Calculated properties

rev-vdW-DF2 run on interstitial C at the coincidence interface of NiAl(110) with two sheets of graphene, one solute atom per 1.04 nm², matched at 9:20 surface cells, rotated by 30°, graphene strained by 0.8% and -1.2% (remark: not checked against measurements; an idealized interface, with no sites tried inside the graphene) finished: segregation energy at the most stable site, relative to an interstitial site in bulk NiAl (negative = favourable) = -1.83 eV
GGA-PBEsol run on H interstitial at the Σ3 (112)[11̄0] symmetric tilt grain boundary in CsCl-type NiAl, areal solute density 1/0.80 nm⁻² (remark: not checked against measurements) finished: segregation energy at the most stable site, relative to an interstitial site in bulk NiAl (negative = favourable) = -0.33 eV